LAK on r2SCAN geometries predicts that an In atom (bonded to 6 O at 2.07 to 2.35 Å) in a-In-Ga-O (cation ratio In:Ga = 1:2) (defect-free, melt-quenched sample 8) (remark: such values missed their lab check, which had only other elements; a learned potential made the glass; the sign means little, as η is near 1) has a quadrupole coupling C_Q of ¹¹⁵In of 237 MHz.

r2SCAN+rVV10 gives the reaction AsH3(g) → AsH2* + H* (dissociative adsorption; AsH2 goes to the Al atom and H to the N atom) at two bonded surface atoms (bare Al and bare N) on clean (112̄0) surface of AlN (1.07 nm² supercell) (remark: not checked against measurements) an adsorption energy before reaction (negative if bound) of -0.90 eV and a reaction energy (from the separated reactants to the product) of -1.50 eV.

hybrid DFT (HSE06) gives Mo at an interstitial site in zircon (ZrSiO₄) (atoms exchanged with reservoirs of the pure elements) (remark: a lower state may be missing; a hybrid suits this metal reservoir poorly; not checked against measurements) a formation energy with Fermi level at valence band top (charge +1) of 2.06 eV, a formation energy with Fermi level at valence band top (charge 0) of 6.98 eV and a formation energy with Fermi level at valence band top (charge -2) of 18.03 eV.

hybrid DFT (HSE06) gives interstitial H in amorphous In-Al oxide (In:Al = 2:1) (remark: a learned potential made the glass; not checked against measurements; the RPA puts such levels lower in energy; some of its traps are shallow in r2SCAN, and may ionise in a larger cell) a standard deviation over sites of the transition level (+1/-1) of 0.24 eV and a standard deviation over sites of the transition level (+1/-1, after any downhill hop at each charge) of 0.23 eV.

a mean-field microkinetic model on r2SCAN+rVV10//rev-vdW-DF2 (worse than guessing on published processes) gives thermal ALD of Ni2Al3 on Al-terminated Ni2Al3(10-11) from NiCp2, then Al(CH3)2Cl, then H2 (doses: 10 Pa for 2 s then 100 Pa for 10 s then 100 Pa for 10 s, with 5 s purges) (remark: this model missed its lab check; the model has no sink for the precursor's carbon, so any that stays limits growth; the cycles deposit an excess of the co-reactant's metal, with solid C favoured; the co-reactant alone keeps depositing its own metal) a net Al growth per cycle (300 °C) of 1.1 atoms/nm², a net Ni growth per cycle (300 °C) of 0.00 atoms/nm², a net Al growth per cycle (400 °C) of 83 atoms/nm² and a net Ni growth per cycle (400 °C) of 0.00 atoms/nm².

binary-encounter-Bethe (BEB) theory on G0W0 levels//ωB97X-D3(BJ) gives gaseous Zr(SiH3)(NMe2)3 (name: tris(dimethylamido)(silyl)zirconium) (remark: not checked against measurements) a total electron-impact ionization cross section at 70 eV of 36.6 Å², a total electron-impact ionization cross section at 100 eV of 35.1 Å², a total electron-impact ionization cross section at 200 eV of 27.3 Å², a total electron-impact ionization cross section at 500 eV of 15.8 Å² and a total electron-impact ionization cross section at 1000 eV of 9.51 Å².

r2SCAN+rVV10 gives one Se atom on free-standing graphene with a four-atom hole (one C and its three neighbours) (remark: r2SCAN+rVV10 missed the one such barrier measured; bonds of the sheet break open; a lower site may be missing; only between two bound sites, not for getting free) a barrier to pass through the sheet from where it lands of 0.40 eV.

r2SCAN+rVV10 predicts that the reaction P=O + HCl → P(Cl)-OH of one molecule with one P=O bond in amorphous phosphosilicate with a 1:8 phosphorus-to-silicon atom ratio (represented by Si₃₂P₄O₇₄) (at one 1.45 Å bond picked as typical, with the attacked P bonded to O at 1.45, O at 1.57, O at 1.58 and O at 1.58 Å, and the double bond's O to 1 P, before the molecule comes) (remark: the glass is a bond-switching model) has a Bader charge of the attacked P of 3.74 e and a Bader charge of the double bond's O of -1.45 e.

DD-PBE0 on HSE06 geometries predicts that the complex formed by O-site N and Al-site Ga in theta-aluminum oxide (charge 0, spin 1/2, on the Al site with 4 O at a mean 1.77 Å and the O site with 3 Al at a mean 1.79 Å, about C1 symmetry, nucleus: Al with 3 O at 1.75 to 1.79 Å and 1 N at 1.82 Å, 1.82 Å from the atom with the most spin) has a quadrupole coupling eQVzz/h of ²⁷Al of 5.04 MHz and a net spin on the atom (in its Voronoi cell) of 0.004 electrons.

RPBE//rev-vdW-DF2 gives the reaction Zr(cyclo[CCHCHCHCH])* → Zr* + cyclo[CCHCHCHCH]* on Al-terminated D023-ZrAl3(110) an activation barrier from the adsorbed reactant of 2.30 eV.

RPBE gives Pt diffusion along the (10-12)[1-210] symmetric tilt grain boundary in hcp Ru (remark: the same calculation in r2SCAN missed its lab check) an energy of the substitutional Pt above the most stable state of Pt there of 0.00 eV and an energy of the pair of substitutional Pt and a vacancy on Ru sites above the most stable state of Pt there of 1.19 eV.

a collision-limit estimate on PBE0-D3(BJ) predicts that the gas-phase reaction Sc(C5Me5)3 → Sc(C5Me5)2 + C5Me5 (remark: not checked against measurements) has a log10 of an upper bound on the high-pressure rate constant in s⁻¹ (200 °C) of 9.9 and a log10 of an upper bound on the high-pressure rate constant in s⁻¹ (300 °C) of 12.1.